DFT results

PBEsol predicts that orthorhombic ordered Hf0.75Zr0.25O2 [Pmm2, no. 25] has a formation energy of -3.62 eV per atom.
PBE gives PtNiSi2 [Pmc21] a formation energy of -0.59 eV per atom.
WC predicts that orthorhombic HfNbN2 [Imma, no. 74] has a formation energy of -1.78 eV per atom.
PBEsol gives tetragonal TiTaNb2N4 [P4/mmm, no. 123] a formation energy of -1.37 eV per atom.
PBE gives orthorhombic SrZrO3 [Imma, no. 74] (remark: doubtful: it includes the strain energy of another functional's geometry) a formation energy of -3.25 eV per atom. In the lab, SrZrO3 (Pnma) shows a formation enthalpy of -1767.3 kJ/mol (298 K).
PBEsol gives DyZnTl [P63/mmc] a formation energy of -0.38 eV per atom.
PBEsol predicts that rhombohedral CsCd4P3 [R-3m, no. 166] has a formation energy of -0.19 eV per atom.
PBE+U predicts that Mn4B6O15 [P1] has a formation energy of -2.48 eV per atom.
PBEsol predicts that rhombohedral Ni3WO6 [R3, no. 146] has a formation energy of -1.28 eV per atom.
TPSS predicts that monoclinic ordered ZrSi0.75Ge0.25 [P2/m, no. 10] (remark: doubtful: it includes the strain energy of another functional's geometry) has a formation energy of -0.63 eV per atom.
rev-vdW-DF2 predicts that cubic NiCl2 [Fm-3m, no. 225] has a formation energy of -0.21 eV per atom. In experiments on NiCl2 (R-3m), the formation enthalpy is -75 kcal/mol, or -1.08 eV/atom (298 K).
r2SCAN gives ScYAl2O6 [P4/mmm] (remark: doubtful: it includes the strain energy of another functional's geometry) a formation energy of -3.33 eV per atom.
PET-OMat-S (machine-learned potential) predicts that cubic TaCo2 [Fd-3m, no. 227] has a formation energy of -0.23 eV per atom.
SevenNet-l3i5 (machine-learned potential) gives monoclinic Ag4PdAuSn2 [Pm, no. 6] a formation energy of -0.12 eV per atom.
LDA predicts that trigonal ordered ReS0.75Se0.75Te0.5 [P3m1, no. 156] (remark: doubtful: it includes the strain energy of another functional's geometry) has a formation energy of -0.14 eV per atom.
r2SCAN predicts that W2Mo2S3Te5 [Pm] (remark: doubtful: it includes the strain energy of another functional's geometry) has a formation energy of -0.46 eV per atom.
MACE-MPA-0+D3(BJ) (machine-learned potential) predicts that hexagonal Mg2PBr [P-6m2, no. 187] has a formation energy of -0.81 eV per atom.
PET-OMAD-S (machine-learned potential) gives rhombohedral ZnPbSe2 [R-3m, no. 166] a formation energy of -0.45 eV per atom.
PET-OMat-S (machine-learned potential) predicts that trigonal InAu2Sb3 [P3m1, no. 156] has a formation energy of 0.01 eV per atom.
PBEsol gives orthorhombic MnOsCoNi5 [Pmm2, no. 25] a formation energy of 0.05 eV per atom.
r2SCAN gives K2MnCoF6 [P4/mmm] (remark: not the ground state; doubtful: it includes the strain energy of another functional's geometry) a formation energy of -2.78 eV per atom.
LDA predicts that tetragonal KYBiTaO6 [P4mm, no. 99] (remark: doubtful: it includes the strain energy of another functional's geometry) has a formation energy of -2.76 eV per atom.
PBEsol gives monoclinic CdAl2SnSb4 [Cm, no. 8] a formation energy of -0.03 eV per atom.
PBEsol gives monoclinic BAlSbAs [Cm, no. 8] a formation energy of 0.16 eV per atom.
SevenNet-0 (machine-learned potential) gives tetragonal HfSnO4 [P-421m, no. 113] a formation energy of -2.61 eV per atom.
PBE gives monoclinic ordered Zn0.25Cd0.75S [Cm, no. 8] a formation energy of -0.69 eV per atom.
WC gives AlSb [F-43m] a formation energy of -0.14 eV per atom. As measured, it has a formation enthalpy of -50.4 kJ/mol (zincblende, 298.15 K).
PBE predicts that monoclinic Hf3Mo3CN5 [P2/m, no. 10] has a formation energy of -1.04 eV per atom.
optB88-vdW gives HfSn3S7Se [Pm] a formation energy of -0.76 eV per atom.
MACE-MPA-0 (machine-learned potential) gives tetragonal Sr2BiNbS6 [P4/mmm, no. 123] a formation energy of -0.95 eV per atom.
MACE-MPA-0 (machine-learned potential) predicts that orthorhombic ordered WSe0.5Te1.5 [Imm2, no. 44] (Imm2 site ordering, fraction of unlike pairs = 29%) (remark: doubtful: it includes the strain energy of another functional's geometry) has a formation energy of -0.21 eV per atom.
PBE+U predicts that rhombohedral Sr7MnIr2O12 [R32, no. 155] has a formation energy of -2.56 eV per atom.